Within r2SCAN, of the electrons alone, at long wavelengths, SrGaAsTe [Cmc21] is found to have a birefringence of 0.224 and an index of refraction of 3.034.
orthorhombic ZnAlON [Pca2₁] was studied in r2SCANh, of the electrons alone, at long wavelengths, where its birefringence equals 0.018 and its index of refraction equals 1.983.
Within r2SCAN, of the electrons alone, at long wavelengths, Dy2ScAlTeSe5 [Cm] is found to have a birefringence of 0.141 and an index of refraction of 3.070.
Within r2SCANh, of the electrons alone, at long wavelengths, orthorhombic Ag₂HgThTi₄O₁₂ [Immm] is found to have a birefringence of 0.140 and an index of refraction of 2.553.
InSbSe3 [Pnma] was studied in r2SCAN, of the electrons alone, at long wavelengths, where its birefringence equals 0.377 and its index of refraction equals 3.261.
Experiment gives In2O3 (Ia-3) a refractive index of 2.043 (single crystal, at 800 nm). Within r2SCANh, of the electrons alone, at long wavelengths, orthorhombic indium oxide [Pbcn] is found to have a birefringence of 0.018 and an index of refraction of 2.090.
monoclinic MgInGaSnN₄ [Pc] was studied in r2SCANh, of the electrons alone, at long wavelengths, where its birefringence equals 0.041 and its index of refraction equals 2.373.
Within r2SCAN, of the electrons alone, at long wavelengths, monoclinic WO₂(SeO₃) [P2₁/c] is found to have a birefringence of 0.256 and an index of refraction of 2.080.
As measured, AlSb (F-43m) has a refractive index of 3.445 (at 1100 nm, 300 K, transmission and reflectance). Within HSE06+D3, of the electrons alone, at long wavelengths, aluminum antimonide is found to have a birefringence of 0.000 and an index of refraction of 3.126.
Within HSEsol, of the electrons alone, at long wavelengths, monoclinic CdZnS₄ [P2₁/c] is found to have a birefringence of 0.088 and an index of refraction of 2.613.
Within r2SCANh, of the electrons alone, at long wavelengths, NaTaWO6 [P3] is found to have a birefringence of 0.440 and an index of refraction of 1.919.
Measurements on Pb2SiO4 (amorphous) find a refractive index of 2.096 (at 589 nm). monoclinic lead orthosilicate [P2₁/c] was studied in B3LYP, of the electrons alone, at long wavelengths, where its birefringence equals 0.071 and its index of refraction equals 2.011.
triclinic ZnTaNbO₆ [P1] was studied in HSE06, of the electrons alone, at long wavelengths, where its birefringence equals 0.356 and its index of refraction equals 1.973.
Na2Mg2Al(PO4)3 [C2] was studied in r2SCAN, of the electrons alone, at long wavelengths, where its birefringence equals 0.005 and its index of refraction equals 1.470.
monoclinic MgSi₂O₅ [P2/c] was studied in r2SCAN, of the electrons alone, at long wavelengths, where its birefringence equals 0.020 and its index of refraction equals 1.490.
Within HSE06, of the electrons alone, at long wavelengths, orthorhombic CPN₃ [I2₁2₁2₁] is found to have a birefringence of 0.349 and an index of refraction of 1.631.
TiSn3O8 [Cmmm] was studied in r2SCAN, of the electrons alone, at long wavelengths, where its birefringence equals 0.161 and its index of refraction equals 2.158.
Within r2SCAN, of the electrons alone, at long wavelengths, monoclinic Ca₂HfZrS₆ [P2₁/c] is found to have a birefringence of 0.104 and an index of refraction of 2.801.
Within r2SCANh, of the electrons alone, at long wavelengths, orthorhombic LuAu₂ScS₄ [Pmc2₁] is found to have a birefringence of 0.368 and an index of refraction of 2.669.
Within r2SCAN, of the electrons alone, at long wavelengths, cubic Na₄Sr(CN₂)₃ [Im3̄m] is found to have a birefringence of 0.000 and an index of refraction of 1.723.
Within r2SCAN, of the electrons alone, at long wavelengths, BaLaScZrO6 [C2/m] is found to have a birefringence of 0.062 and an index of refraction of 2.145.
Within r2SCAN0, of the electrons alone, at long wavelengths, orthorhombic Rb₂HfO₃ [Pnma] is found to have a birefringence of 0.008 and an index of refraction of 1.572.
SrTe3O8 [P42/m] was studied in r2SCAN, of the electrons alone, at long wavelengths, where its birefringence equals 0.284 and its index of refraction equals 2.165.
HgTiO3 [R-3] was studied in r2SCANh, of the electrons alone, at long wavelengths, where its birefringence equals 0.054 and its index of refraction equals 2.418.